DFT results

- half-Heusler ScNiBi in F-43m: PBEsol+U K_0 102 GPa
- TiGe in P-3m1: r2SCAN formation enthalpy 0.1 eV atom⁻¹
- ZrTaTi2Si4 in Pmmm: r2SCAN mean density of states in a window of roughly ±0.2 eV centred on E_F 0.509 states/eV per atom
- Zr2CSn MAX phase in P6_3/mmc, (0001) plane strained biaxially by +1.5%, remaining dimensions unchanged: PBE mean density of states in a window of roughly ±0.2 eV centred on E_F 0.395 states/eV per atom
- cubic K3Bi: PBE K_0 12 GPa
- NiAs-type NiSb, initial structure: P63/mmc: PBEsol mean density of states in a window of roughly ±0.2 eV centred on E_F 0.506 states/eV per atom, mean Fermi velocity ⟨v_F⟩ 6.123 10⁵ m/s, G_H 56.74 GPa, isotropic Young's modulus in the Voigt–Reuss–Hill (VRH) scheme 148.4 GPa, elastic stiffness constant C11 196.6 GPa, elastic stiffness constant C12 104.7 GPa
- Ga5AlAs6 in C222: PBE K_0 63 GPa
- GaAl2Sb2As in Cm: r2SCAN (remark: doubtful: it includes the strain energy of another functional's geometry) formation enthalpy -0.3 eV atom⁻¹
- Ga2SbAs in Pmm2, under biaxial strain of +2% in the (001) plane: MACE-MPA-0 (machine-learned potential) E_strained − E_unstrained 4.117 meV/atom, mean in-plane normal stress in the tension-positive convention 1.212 GPa
- Mg2SSe in P3m1: r2SCAN volume per atom 24 Å³ per atom
- GaAl2Sb3 in I-4m2: PBEsol polycrystalline shear wave velocity 2.522 km s⁻¹, θ_D from elastic constants 271.6 K
- La2RuAlO6 in P4/mmm, at 8 GPa: LDA volume change -3.221 %